First-principles data

At the the calculation of magnetocrystalline anisotropy (cubic symmetry alone, to second order) level, C15 TaCo2 (Fd-3m) shows a magnetic anisotropy energy density K calculated self-consistently with r²SCAN of 0.00 MJ/m³, a MCA energy per magnetic atom calculated self-consistently with r²SCAN of 0.000 meV, a self-consistent anisotropy field B_a at the r2SCAN level of 0.0 T, an upper bound on (BH)_max from self-consistent r2SCAN of 0 kJ/m³ and a self-consistent magnetic hardness factor κ at the r2SCAN level of 0.00.
At the r²SCAN with spin-orbit coupling, self-consistent level, Mn2Ir4ZnGa (R-3m) shows a magnetic anisotropy energy density K calculated self-consistently with r²SCAN of 17.42 MJ/m³ and a MCA energy per magnetic atom calculated self-consistently with r²SCAN of 5.972 meV.
At the r²SCAN with spin-orbit coupling, self-consistent level, Ir2MnGa (Fm-3m) shows a magnetic anisotropy energy density K calculated self-consistently with r²SCAN of 5.65 MJ/m³ and a MCA energy per magnetic atom calculated self-consistently with r²SCAN of 1.956 meV.
At the r²SCAN with spin-orbit coupling, self-consistent level, Ba2FeOsO6 (Fm-3m) shows a magnetic anisotropy energy density K calculated self-consistently with r²SCAN of 7.50 MJ/m³ and a MCA energy per magnetic atom calculated self-consistently with r²SCAN of 3.049 meV.